Simulation summary

Task: estimate the PBEsol result for SiC: 4H-SiC with 1 C, 1 N and 1 O added, and 2 Si removed, structure 4ee2aa.
Answer: energy from the start -0.32 eV

Task: estimate the PBEsol result for HfO2: monoclinic HfO2 with 2 C and 2 F added, and 2 O removed, structure be8ce1.
Answer: energy from the start -1.21 eV

Q: What does PBEsol give for Si: silicon with 2 O and 1 H added, in charge state −1, structure 27c57b?
A: The energy from the start is -0.13 eV.

Task: estimate the PBEsol result for ZrO2: monoclinic ZrO2 with 1 Nb added, and 2 O and 1 Zr removed, in charge state +2, structure 3f1808.
Answer: energy from the start 0.21 eV

Q: What does r²SCAN give for TiN: the TiN(001) surface with 1 Cl and 2 O added, and 1 N removed, structure 1024c0?
A: The energy from the start is -0.28 eV.

Task: estimate the PBEsol result for SiO2: α-quartz with 1 N, 2 Na and 2 H added, and 1 O removed, in charge state +1, structure 373f4c.
Answer: energy from the start 0.76 eV

Task: estimate the PBEsol result for Al2O3: α-Al2O3 with 1 Hf and 1 Mg added, and 3 Al removed, in charge state −1, structure c5f041.
Answer: energy from the start -0.40 eV

Q: What does PBEsol give for In2O3: In2O3 with 1 N and 2 H added, in charge state −1, structure 012824?
A: The energy from the start is -4.04 eV.

Q: What does r²SCAN give for GaN: GaN with 3 Be and 2 H added, and 3 Ga removed, in charge state −1, structure f7a833?
A: The energy from the start is -1.57 eV.

Task: estimate the r²SCAN result for MoSe2: monolayer MoSe2 with 1 F, 1 Mo and 1 O added, and 1 Se removed, structure 2d5a48.
Answer: energy from the start -6.21 eV

Task: estimate the PBEsol result for Ru: the Ru(0001) surface with 1 B and 2 C added, structure f871f3.
Answer: energy from the start -0.97 eV

Q: What does PBEsol give for GaSb: GaSb with 2 Si added, and 1 Ga and 2 Sb removed, in charge state −2, structure 8c1900?
A: The energy from the start is -0.73 eV.